Calculated properties

formula & space group & theory & result \\
\hline
Bi$_5$Sb$_3$ & Cm & r²SCAN+rVV10 & ħω_p 0.89 eV; Fermi-surface rms average of v$_F$ 4.74 ×10⁵ m/s; ρλ 317 ×10⁻¹⁶ Ω m²; smallest principal plasma frequency 0.84 eV; largest principal plasma frequency 0.98 eV; product of bulk resistivity and mean free path (ρ$_{0λ}$) along the optimal axis 262 ×10⁻¹⁶ Ω m² \\
MgNiGe & I4/mmm & r²SCAN & ħω_p 4.63 eV; Fermi-surface rms average of v$_F$ 4.64 ×10⁵ m/s; ρλ 13.2 ×10⁻¹⁶ Ω m²; smallest principal plasma frequency 2.72 eV; largest principal plasma frequency 5.33 eV; product of bulk resistivity and mean free path (ρ$_{0λ}$) along the optimal axis 10.0 ×10⁻¹⁶ Ω m² \\
Sr$_2$MgPt$_3$As$_4$ & P$\bar{4}$m2 & r²SCAN & ħω_p 3.83 eV; Fermi-surface rms average of v$_F$ 7.04 ×10⁵ m/s; ρλ 24.3 ×10⁻¹⁶ Ω m²; smallest principal plasma frequency 2.44 eV; largest principal plasma frequency 4.36 eV; product of bulk resistivity and mean free path (ρ$_{0λ}$) along the optimal axis 19.1 ×10⁻¹⁶ Ω m² \\
PrCuPb & P63/mmc & r²SCAN & ħω_p 2.58 eV; Fermi-surface rms average of v$_F$ 5.15 ×10⁵ m/s; ρλ 41.5 ×10⁻¹⁶ Ω m²; smallest principal plasma frequency 1.79 eV; largest principal plasma frequency 2.89 eV; product of bulk resistivity and mean free path (ρ$_{0λ}$) along the optimal axis 35.2 ×10⁻¹⁶ Ω m² \\
fluorite-type ScH$_2$ & Fm$\bar{3}$m & r²SCAN & ħω_p 4.84 eV; Fermi-surface rms average of v$_F$ 6.01 ×10⁵ m/s; ρλ 12.7 ×10⁻¹⁶ Ω m² \\
MnAuZn & P$\bar{6}$2m & r²SCAN & ħω_p 5.17 eV; Fermi-surface rms average of v$_F$ 6.39 ×10⁵ m/s; ρλ 14.1 ×10⁻¹⁶ Ω m²; smallest principal plasma frequency 5.03 eV; largest principal plasma frequency 5.44 eV; product of bulk resistivity and mean free path (ρ$_{0λ}$) along the optimal axis 11.3 ×10⁻¹⁶ Ω m² \\
MgNi6Ga6 & Immm & r²SCAN & ħω_p 4.15 eV; Fermi-surface rms average of v$_F$ 4.26 ×10⁵ m/s; ρλ 13.9 ×10⁻¹⁶ Ω m²; smallest principal plasma frequency 2.80 eV; largest principal plasma frequency 5.57 eV; product of bulk resistivity and mean free path (ρ$_{0λ}$) along the optimal axis 8.59 ×10⁻¹⁶ Ω m² \\
Co$_2$NiAl$_4$ & R$\bar{3}$m & r²SCAN & ħω_p 4.28 eV; Fermi-surface rms average of v$_F$ 4.85 ×10⁵ m/s; ρλ 13.8 ×10⁻¹⁶ Ω m²; smallest principal plasma frequency 2.20 eV; largest principal plasma frequency 5.00 eV; product of bulk resistivity and mean free path (ρ$_{0λ}$) along the optimal axis 10.2 ×10⁻¹⁶ Ω m² \\
CoSn$_2$ & I4/mcm & r²SCAN & ħω_p 3.66 eV; Fermi-surface rms average of v$_F$ 5.52 ×10⁵ m/s; ρλ 21.7 ×10⁻¹⁶ Ω m²; smallest principal plasma frequency 3.65 eV; largest principal plasma frequency 3.68 eV; product of bulk resistivity and mean free path (ρ$_{0λ}$) along the optimal axis 20.5 ×10⁻¹⁶ Ω m² \\
Ca$_2$MnIr$_4$Ga$_3$ & P$\bar{4}$m2 & r²SCAN & ħω_p 2.40 eV; Fermi-surface rms average of v$_F$ 3.55 ×10⁵ m/s; ρλ 34.0 ×10⁻¹⁶ Ω m²; smallest principal plasma frequency 1.62 eV; largest principal plasma frequency 2.70 eV; product of bulk resistivity and mean free path (ρ$_{0λ}$) along the optimal axis 27.4 ×10⁻¹⁶ Ω m² \\
LaZn$_3$ & R$\bar{3}$m & r²SCAN & ħω_p 4.20 eV; Fermi-surface rms average of v$_F$ 4.94 ×10⁵ m/s; ρλ 14.4 ×10⁻¹⁶ Ω m²; smallest principal plasma frequency 3.97 eV; largest principal plasma frequency 4.62 eV; product of bulk resistivity and mean free path (ρ$_{0λ}$) along the optimal axis 12.5 ×10⁻¹⁶ Ω m² \\
Sc4MgIr2Cu & R-3m & r²SCAN & ħω_p 3.58 eV; Fermi-surface rms average of v$_F$ 3.60 ×10⁵ m/s; ρλ 14.5 ×10⁻¹⁶ Ω m²; smallest principal plasma frequency 3.36 eV; largest principal plasma frequency 3.68 eV; product of bulk resistivity and mean free path (ρ$_{0λ}$) along the optimal axis 13.8 ×10⁻¹⁶ Ω m² \\
RhPd$_2$Al$_4$ & Cmmm & r²SCAN & ħω_p 5.39 eV; Fermi-surface rms average of v$_F$ 7.84 ×10⁵ m/s; ρλ 13.8 ×10⁻¹⁶ Ω m²; smallest principal plasma frequency 4.86 eV; largest principal plasma frequency 5.76 eV; product of bulk resistivity and mean free path (ρ$_{0λ}$) along the optimal axis 12.3 ×10⁻¹⁶ Ω m² \\
ScMg$_8$ & I4/mmm & r²SCAN & ħω_p 4.73 eV; Fermi-surface rms average of v$_F$ 6.34 ×10⁵ m/s; ρλ 15.3 ×10⁻¹⁶ Ω m²; smallest principal plasma frequency 4.52 eV; largest principal plasma frequency 5.12 eV; product of bulk resistivity and mean free path (ρ$_{0λ}$) along the optimal axis 12.7 ×10⁻¹⁶ Ω m² \\
Ca$_2$AgAu$_4$Ge$_3$ & P$\bar{4}$m2 & r²SCAN & ħω_p 4.87 eV; Fermi-surface rms average of v$_F$ 7.28 ×10⁵ m/s; ρλ 15.6 ×10⁻¹⁶ Ω m²; smallest principal plasma frequency 4.29 eV; largest principal plasma frequency 5.14 eV; product of bulk resistivity and mean free path (ρ$_{0λ}$) along the optimal axis 13.7 ×10⁻¹⁶ Ω m² \\
YPdSn$_3$ & I4mm & r²SCAN & ħω_p 4.03 eV; Fermi-surface rms average of v$_F$ 7.82 ×10⁵ m/s; ρλ 24.5 ×10⁻¹⁶ Ω m²; smallest principal plasma frequency 2.51 eV; largest principal plasma frequency 4.61 eV; product of bulk resistivity and mean free path (ρ$_{0λ}$) along the optimal axis 18.9 ×10⁻¹⁶ Ω m² \\
La$_5$As$_4$Te & C2/m & r²SCAN+rVV10 & ħω_p 2.83 eV; Fermi-surface rms average of v$_F$ 6.23 ×10⁵ m/s; ρλ 39.0 ×10⁻¹⁶ Ω m²; smallest principal plasma frequency 2.56 eV; largest principal plasma frequency 3.07 eV; product of bulk resistivity and mean free path (ρ$_{0λ}$) along the optimal axis 34.0 ×10⁻¹⁶ Ω m² \\
Gd$_3$Mg$_3$PtGe$_2$ & P$\bar{6}$2m & r²SCAN & ħω_p 2.12 eV; Fermi-surface rms average of v$_F$ 2.91 ×10⁵ m/s; ρλ 35.4 ×10⁻¹⁶ Ω m²; smallest principal plasma frequency 1.68 eV; largest principal plasma frequency 2.80 eV; product of bulk resistivity and mean free path (ρ$_{0λ}$) along the optimal axis 23.1 ×10⁻¹⁶ Ω m² \\
Ba$_3$Sr$_2$Ir & C2/c & r²SCAN+rVV10 & ħω_p 1.57 eV; Fermi-surface rms average of v$_F$ 2.29 ×10⁵ m/s; ρλ 48.9 ×10⁻¹⁶ Ω m²; smallest principal plasma frequency 1.44 eV; largest principal plasma frequency 1.73 eV; product of bulk resistivity and mean free path (ρ$_{0λ}$) along the optimal axis 41.1 ×10⁻¹⁶ Ω m² \\
Mg$_5$Sn$_2$Si$_2$ & Cmce & r²SCAN & ħω_p 4.42 eV; Fermi-surface rms average of v$_F$ 9.62 ×10⁵ m/s; ρλ 26.0 ×10⁻¹⁶ Ω m²; smallest principal plasma frequency 0.88 eV; largest principal plasma frequency 5.62 eV; product of bulk resistivity and mean free path (ρ$_{0λ}$) along the optimal axis 16.8 ×10⁻¹⁶ Ω m² \\
Sc$_3$Ru$_2$RhSn$_3$ & P$\bar{6}$2m & r²SCAN & ħω_p 3.17 eV; Fermi-surface rms average of v$_F$ 2.94 ×10⁵ m/s; ρλ 16.6 ×10⁻¹⁶ Ω m²; smallest principal plasma frequency 2.77 eV; largest principal plasma frequency 3.84 eV; product of bulk resistivity and mean free path (ρ$_{0λ}$) along the optimal axis 11.1 ×10⁻¹⁶ Ω m² \\
Sr5Mg18Si13 & P-62m & r²SCAN & ħω_p 1.23 eV; Fermi-surface rms average of v$_F$ 4.54 ×10⁵ m/s; ρλ 153 ×10⁻¹⁶ Ω m²; smallest principal plasma frequency 0.45 eV; largest principal plasma frequency 2.03 eV; product of bulk resistivity and mean free path (ρ$_{0λ}$) along the optimal axis 58.3 ×10⁻¹⁶ Ω m² \\
CaCo6Ga6 & Immm & r²SCAN & ħω_p 3.88 eV; Fermi-surface rms average of v$_F$ 4.40 ×10⁵ m/s; ρλ 16.2 ×10⁻¹⁶ Ω m²; smallest principal plasma frequency 3.18 eV; largest principal plasma frequency 4.65 eV; product of bulk resistivity and mean free path (ρ$_{0λ}$) along the optimal axis 11.6 ×10⁻¹⁶ Ω m² \\
Ca$_2$ZrTaN$_4$ & P2/m & r²SCAN & ħω_p 4.40 eV; Fermi-surface rms average of v$_F$ 6.94 ×10⁵ m/s; ρλ 18.0 ×10⁻¹⁶ Ω m²; smallest principal plasma frequency 4.08 eV; largest principal plasma frequency 4.72 eV; product of bulk resistivity and mean free path (ρ$_{0λ}$) along the optimal axis 16.2 ×10⁻¹⁶ Ω m² \\
Sr$_3$Ag$_7$Al$_2$ & R$\bar{3}$m & r²SCAN & ħω_p 3.47 eV; Fermi-surface rms average of v$_F$ 4.79 ×10⁵ m/s; ρλ 22.2 ×10⁻¹⁶ Ω m²; smallest principal plasma frequency 3.39 eV; largest principal plasma frequency 3.62 eV; product of bulk resistivity and mean free path (ρ$_{0λ}$) along the optimal axis 21.7 ×10⁻¹⁶ Ω m² \\
Ca$_2$ScPt$_3$Si$_4$ & P$\bar{4}$m2 & r²SCAN & ħω_p 4.21 eV; Fermi-surface rms average of v$_F$ 5.20 ×10⁵ m/s; ρλ 15.1 ×10⁻¹⁶ Ω m²; smallest principal plasma frequency 3.13 eV; largest principal plasma frequency 4.66 eV; product of bulk resistivity and mean free path (ρ$_{0λ}$) along the optimal axis 12.4 ×10⁻¹⁶ Ω m² \\
Mg$_2$Rh$_4$Si$_3$ & Cmce & r²SCAN & ħω_p 3.11 eV; Fermi-surface rms average of v$_F$ 3.59 ×10⁵ m/s; ρλ 19.8 ×10⁻¹⁶ Ω m²; smallest principal plasma frequency 2.71 eV; largest principal plasma frequency 3.55 eV; product of bulk resistivity and mean free path (ρ$_{0λ}$) along the optimal axis 14.8 ×10⁻¹⁶ Ω m² \\
Y$_3$Pd$_2$Sn$_3$ & P$\bar{6}$2m & r²SCAN & ħω_p 4.16 eV; Fermi-surface rms average of v$_F$ 5.76 ×10⁵ m/s; ρλ 17.1 ×10⁻¹⁶ Ω m²; smallest principal plasma frequency 3.23 eV; largest principal plasma frequency 5.58 eV; product of bulk resistivity and mean free path (ρ$_{0λ}$) along the optimal axis 10.5 ×10⁻¹⁶ Ω m² \\
V3Cr13 & Amm2 & r²SCAN & ħω_p 4.22 eV; Fermi-surface rms average of v$_F$ 4.05 ×10⁵ m/s; ρλ 12.2 ×10⁻¹⁶ Ω m²; smallest principal plasma frequency 3.97 eV; largest principal plasma frequency 4.67 eV; product of bulk resistivity and mean free path (ρ$_{0λ}$) along the optimal axis 9.10 ×10⁻¹⁶ Ω m² \\
NbMoCr$_4$ & F$\bar{4}$3m & r²SCAN & ħω_p 3.63 eV; Fermi-surface rms average of v$_F$ 2.49 ×10⁵ m/s; ρλ 10.3 ×10⁻¹⁶ Ω m²; spin polarization of the current -11 % \\
Nb5Ru10ZnB4 & P4/m & r²SCAN & ħω_p 3.25 eV; Fermi-surface rms average of v$_F$ 4.00 ×10⁵ m/s; ρλ 19.9 ×10⁻¹⁶ Ω m²; smallest principal plasma frequency 2.15 eV; largest principal plasma frequency 4.74 eV; product of bulk resistivity and mean free path (ρ$_{0λ}$) along the optimal axis 10.1 ×10⁻¹⁶ Ω m² \\
Ba$_4$Al$_3$TiO$_4$(PO$_4$)$_4$F$_4$ & P$\bar{1}$ & r²SCAN & ħω_p 0.21 eV; Fermi-surface rms average of v$_F$ 0.63 ×10⁵ m/s; ρλ 751 ×10⁻¹⁶ Ω m²; smallest principal plasma frequency 0.01 eV; largest principal plasma frequency 0.30 eV; product of bulk resistivity and mean free path (ρ$_{0λ}$) along the optimal axis 368 ×10⁻¹⁶ Ω m² \\